Simulation summary

## Cu₄(PO₄)₃ [C2/c]
r2SCAN results
volume per atom: 11.2 Å3/atom

## HfZn₅ [Cmmm]
r2SCAN results
intensity reflection coefficient at 450 nm: 48 %
intensity reflection coefficient at 550 nm: 51 %
intensity reflection coefficient at 633 nm: 58 %
intensity reflection coefficient at 650 nm: 59 %

## Hf₆Fe₅Ga [Immm]
r2SCAN results
Hf–Fe nearest-neighbor distance: 2.71 Å
Hf–Ga nearest-neighbor distance: 2.79 Å

## aluminum oxybromide [Pca2₁]
r2SCAN+rVV10 results
energy above the ground-state hull: 30 meV atom⁻¹
cohesive energy Ec: 5.09 eV per atom
mass per unit volume: 3.42 g/cm3

## W2Ru5SiB2 [P4/mbm]
r2SCAN results
volume per atom: 12.1 Å3/atom

## HfTiP [Pnma]
r2SCAN results
mean Bader basin volume V_Bader of Hf: 15.5 Å^3
mean Bader basin volume V_Bader of Ti: 11.7 Å^3
mean Bader basin volume V_Bader of P: 21.0 Å^3

## strontium thiocyanate [C2/c]
HSE06 results
calculated Eg^dir: 5.08 eV
calculated Eg (with SOC): 5.01 eV

## double perovskite Ca₂MnReO₆
r2SCAN+U results
relative change in magnetic moment per unit volumetric strain, (dM/M)/(dV/V): 0.38
modulus of hydrostatic compression: 141 GPa